DFT results

According to MACE-MPA-0 (machine-learned potential), a two-dimensional crystal of Mn2PAsS6 has a formation energy of -0.38 eV per atom. At the PBE level, TaNbS5 (Pmn21) shows a formation energy of -0.70 eV per atom.